{"formula": "gaseous HC3N", "case": "name: cyanoacetylene", "xc": "binary-encounter-Bethe (BEB) theory on G0W0 levels//ωB97X-D3(BJ)", "remark": "not checked against measurements", "electron ionization (EI) cross-section peak energy [eV]": 80}
{"formula": "gaseous Si2Me6", "case": "name: hexamethyldisilane", "xc": "binary-encounter-Bethe (BEB) theory on G0W0 levels//ωB97X-D3(BJ)", "remark": "not checked against measurements", "electron ionization (EI) cross-section peak energy [eV]": 67}
{"formula": "gaseous CClBr", "case": "name: bromochloromethylene", "xc": "binary-encounter-Bethe (BEB) theory on G0W0 levels//ωB97X-D3(BJ)", "remark": "not checked against measurements", "electron ionization (EI) cross-section peak energy [eV]": 67}
{"formula": "gaseous SiHCl2Br", "case": "name: bromodichlorosilane", "xc": "binary-encounter-Bethe (BEB) theory on G0W0 levels//ωB97X-D3(BJ)", "remark": "not checked against measurements", "electron ionization (EI) cross-section peak energy [eV]": 66}
{"formula": "gaseous Ge(allyl)2", "case": "name: bis(allyl)germanium", "xc": "binary-encounter-Bethe (BEB) theory on G0W0 levels//ωB97X-D3(BJ)", "remark": "not checked against measurements", "electron ionization (EI) cross-section peak energy [eV]": 66}
{"formula": "gaseous GaMe", "case": "name: methylgallium", "xc": "binary-encounter-Bethe (BEB) theory on G0W0 levels//ωB97X-D3(BJ)", "remark": "not checked against measurements", "electron ionization (EI) cross-section peak energy [eV]": 66}
{"formula": "gaseous SbI", "case": "name: antimony monoiodide", "xc": "binary-encounter-Bethe (BEB) theory on G0W0 levels//ωB97X-D3(BJ)", "remark": "not checked against measurements", "electron ionization (EI) cross-section peak energy [eV]": 48}
{"formula": "gaseous AlMe2(iPr)", "case": "name: isopropyldimethylaluminium", "xc": "binary-encounter-Bethe (BEB) theory on G0W0 levels//ωB97X-D3(BJ)", "remark": "not checked against measurements", "electron ionization (EI) cross-section peak energy [eV]": 68}
{"formula": "gaseous TeI3", "case": "name: tellurium triiodide", "xc": "binary-encounter-Bethe (BEB) theory on G0W0 levels//ωB97X-D3(BJ)", "remark": "not checked against measurements", "electron ionization (EI) cross-section peak energy [eV]": 51}
{"formula": "gaseous SiMe3(NEt2)", "case": "name: (diethylamino)trimethylsilane", "xc": "binary-encounter-Bethe (BEB) theory on G0W0 levels//ωB97X-D3(BJ)", "remark": "not checked against measurements", "electron ionization (EI) cross-section peak energy [eV]": 71}
{"formula": "gaseous SnI2", "case": "name: tin diiodide", "xc": "binary-encounter-Bethe (BEB) theory on G0W0 levels//ωB97X-D3(BJ)", "remark": "not checked against measurements", "electron ionization (EI) cross-section peak energy [eV]": 50}
{"formula": "gaseous AlMe(NEt2)", "case": "name: (diethylamido)(methyl)aluminium", "xc": "binary-encounter-Bethe (BEB) theory on G0W0 levels//ωB97X-D3(BJ)", "remark": "not checked against measurements", "electron ionization (EI) cross-section peak energy [eV]": 68}
{"formula": "gaseous GeMeBr3", "case": "name: tribromo(methyl)germane", "xc": "binary-encounter-Bethe (BEB) theory on G0W0 levels//ωB97X-D3(BJ)", "remark": "not checked against measurements", "electron ionization (EI) cross-section peak energy [eV]": 62}
{"formula": "gaseous CrBr", "case": "name: chromium monobromide", "xc": "binary-encounter-Bethe (BEB) theory on Hartree-Fock orbitals with an ωB97M-V threshold", "remark": "not checked against measurements", "electron ionization (EI) cross-section peak energy [eV]": 65}
{"formula": "gaseous SbO2(OH)", "case": "name: hydroxodioxoantimony", "xc": "binary-encounter-Bethe (BEB) theory on G0W0 levels//ωB97X-D3(BJ)", "remark": "not checked against measurements", "electron ionization (EI) cross-section peak energy [eV]": 86}
{"formula": "gaseous Si(NH2)3", "case": "name: triamidosilicon", "xc": "binary-encounter-Bethe (BEB) theory on G0W0 levels//ωB97X-D3(BJ)", "remark": "not checked against measurements", "electron ionization (EI) cross-section peak energy [eV]": 71}
{"formula": "gaseous AlCl2(OiPr)", "case": "name: dichloro(isopropoxo)aluminium", "xc": "binary-encounter-Bethe (BEB) theory on G0W0 levels//ωB97X-D3(BJ)", "remark": "not checked against measurements", "electron ionization (EI) cross-section peak energy [eV]": 73}
{"formula": "gaseous Sn(CH2Ph)Cl3", "case": "name: (benzyl)trichlorotin", "xc": "binary-encounter-Bethe (BEB) theory on G0W0 levels//ωB97X-D3(BJ)", "remark": "not checked against measurements", "electron ionization (EI) cross-section peak energy [eV]": 69}
{"formula": "gaseous GeH(NMe2)", "case": "name: (dimethylamido)hydridogermanium", "xc": "binary-encounter-Bethe (BEB) theory on G0W0 levels//ωB97X-D3(BJ)", "remark": "not checked against measurements", "electron ionization (EI) cross-section peak energy [eV]": 66}
{"formula": "gaseous SnHBr", "case": "name: bromohydridotin", "xc": "binary-encounter-Bethe (BEB) theory on G0W0 levels//ωB97X-D3(BJ)", "remark": "not checked against measurements", "electron ionization (EI) cross-section peak energy [eV]": 52}
{"formula": "gaseous SnMe3(CH2Ph)", "case": "name: (benzyl)trimethyltin", "xc": "binary-encounter-Bethe (BEB) theory on G0W0 levels//ωB97X-D3(BJ)", "remark": "not checked against measurements", "electron ionization (EI) cross-section peak energy [eV]": 68}
{"formula": "gaseous AlCl(NH2)2", "case": "name: diamidochloroaluminium", "xc": "binary-encounter-Bethe (BEB) theory on G0W0 levels//ωB97X-D3(BJ)", "remark": "not checked against measurements", "electron ionization (EI) cross-section peak energy [eV]": 70}
{"formula": "gaseous SbH2(OEt)", "case": "name: ethoxodihydridoantimony", "xc": "binary-encounter-Bethe (BEB) theory on G0W0 levels//ωB97X-D3(BJ)", "remark": "not checked against measurements", "electron ionization (EI) cross-section peak energy [eV]": 69}
{"formula": "gaseous GaCl3(SMe2)", "case": "name: trichloro(dimethyl sulfide)gallium", "xc": "binary-encounter-Bethe (BEB) theory on G0W0 levels//ωB97X-D3(BJ)", "remark": "not checked against measurements", "electron ionization (EI) cross-section peak energy [eV]": 70}